Computed values

Crystal; System; Functional; Remark; Result
initially bare rutile TiO2(110), after replacing 5.2 O per nm² by S; reaction O(surface) + 1/2 S2(g) → S(surface) + 1/2 O2(g), 1.15 nm² surface cell; RPBE//r²SCAN+rVV10; "not checked against measurements; sensitive to the slab's thickness"; mean ΔE_rxn from zero up to this coverage 2.45 eV
clean Au(111) surface after uptake of 4.6 F atoms/nm²; reaction 1/2 F2(g) → F(surface), 0.87 nm² surface cell; RPBE//r²SCAN+rVV10; r2SCAN+rVV10 missed its lab check; "mean ΔE_rxn from zero up to this coverage -1.29 eV; average reaction energy from 3.4 per nm² to this coverage -1.21 eV"
reconstructed SrO-terminated tetragonal SrTiO3(001) after hydroxylation, with bridging OH on two Sr and lattice OH, in which 6.6 OH per nm² have been replaced by F; reaction OH(surface) + 1/2 F2(g) → F(surface) + 1/2 O2(g) + 1/2 H2(g), 1.21 nm² surface cell; HSE06//r²SCAN+rVV10; not checked against measurements; mean ΔE_rxn from zero up to this coverage -0.94 eV
initially bare diamond(100), with symmetric dimers (2×1), after adsorbing 1.0 HF per nm²; reaction HF(g) → HF(surface, split or whole), 1.01 nm² surface cell; r²SCAN+rVV10; "this method missed its lab check on metals; r2SCAN+rVV10's magnetism here may be an artefact"; mean ΔE_rxn from zero up to this coverage -3.28 eV
clean Ag(111) surface after uptake of 6.9 S atoms/nm²; reaction H2S(g) → S(surface) + H2(g), 0.86 nm² surface cell; RPBE//r²SCAN+rVV10; "r2SCAN+rVV10 missed its lab check; a rebuilt layer, which a real surface needn't reach"; mean ΔE_rxn from zero up to this coverage 0.02 eV
CoSi2(111) with an Si-Co-Si surface trilayer, originally bare, with an adsorbed I density of 0.9 atoms nm⁻²; reaction 1/2 I2(g) → I(surface), 1.10 nm² surface cell; rev-vdW-DF2//r²SCAN+rVV10; not checked against measurements; mean ΔE_rxn from zero up to this coverage -1.45 eV
initially bare Rh(111), after adsorbing 16.1 Br per nm²; reaction Br(g) → Br(surface), 0.75 nm² cell; r²SCAN+rVV10; "this method missed its lab check; a rebuilt layer, which a real surface needn't reach; r2SCAN+rVV10's magnetism here may be an artefact"; mean ΔE_rxn from zero up to this coverage -2.42 eV
rearranged form of bare monoclinic ZrO2(001), after adsorbing 8.4 HF per nm²; reaction HF(g) → HF(surface, split or whole), 1.07 nm² cell; HSE06//r²SCAN+rVV10; "not checked against measurements; a rebuilt layer, which a real surface needn't reach"; "mean ΔE_rxn from zero up to this coverage -1.59 eV; average reaction energy from 5.6 per nm² to this coverage -1.14 eV"
4H-SiC(000-1), with one H on each top C atom, after adsorbing 2.0 O per nm²; reaction O(g) → O(surface), 0.98 nm² cell; RPBE//r²SCAN+rVV10; "r2SCAN+rVV10 missed its lab check on metals; a rebuilt layer, which a real surface needn't reach; on the hexagonally stacked one of this polytype's two terraces"; mean ΔE_rxn from zero up to this coverage -4.59 eV
mixed H/F-terminated Ge(100)-(2×1), made from the one-H-per-dimer-atom surface by replacing 6.3 H per nm² with F; reaction H(surface) + HF(g) → F(surface) + H2(g), 1.28 nm² surface cell; r²SCAN+rVV10; this method missed its lab check on metals; "mean ΔE_rxn from zero up to this coverage -0.28 eV; average reaction energy from 4.7 per nm² to this coverage -0.16 eV"
surface-fluorinated bixbyite Y2O3(111) (3.1 × 10¹⁴ bridging F/cm²) after HF uptake of 3.1 × 10¹⁴ cm⁻²; reaction HF(g) → HF(surface, split or whole), 1.94 nm² surface cell; rev-vdW-DF2//r²SCAN+rVV10; "not checked against measurements; a rebuilt layer, which a real surface needn't reach"; "mean ΔE_rxn from zero up to this coverage -2.17 eV; average reaction energy from 2.1 per nm² to this coverage -2.15 eV"
restructured C54 TiSi2(001) with 11.5 F nm⁻² adsorbed on the initially bare surface; reaction 1/2 F2(g) → F(surface), 1.57 nm² surface cell; RPBE//r²SCAN+rVV10; "not checked against measurements; a rebuilt layer, which a real surface needn't reach"; "mean ΔE_rxn from zero up to this coverage -3.84 eV; average reaction energy from 7.7 per nm² to this coverage -3.77 eV"
clean Al(100) surface after uptake of 9.4 Br atoms/nm²; reaction HBr(g) → Br(surface) + 1/2 H2(g), 1.27 nm² surface cell; rev-vdW-DF2//r²SCAN+rVV10; "r2SCAN+rVV10 missed its lab check; a rebuilt layer, which a real surface needn't reach"; mean ΔE_rxn from zero up to this coverage -1.38 eV
initially bare α-Al2O3(1-102), after replacing 4.1 O per nm² by 2 Br each; reaction O(surface) + 2 HBr(g) → 2 Br(surface) + H2O(g), 1.22 nm² cell; r²SCAN+rVV10; "not checked against measurements; a rebuilt layer, which a real surface needn't reach"; "mean ΔE_rxn from zero up to this coverage -1.01 eV; average reaction energy from 1.6 per nm² to this coverage -0.82 eV"
Si(111)-F surface with 3.5 nm⁻² of additional adsorbed F on top of one F per top Si atom; reaction HF(g) → F(surface) + 1/2 H2(g), 1.15 nm² surface cell; r²SCAN+rVV10; "this method missed its lab check on metals; a rebuilt layer, which a real surface needn't reach"; mean ΔE_rxn from zero up to this coverage -1.01 eV
HBr-covered hexagonal La2O3(0001) (11.6 HBr per nm², starting from the bare surface); reaction HBr(g) → HBr(surface, split or whole), 1.20 nm² surface cell; rev-vdW-DF2//r²SCAN+rVV10; "not checked against measurements; a rebuilt layer, which a real surface needn't reach"; "mean ΔE_rxn from zero up to this coverage -1.90 eV; average reaction energy from 7.5 per nm² to this coverage -1.70 eV"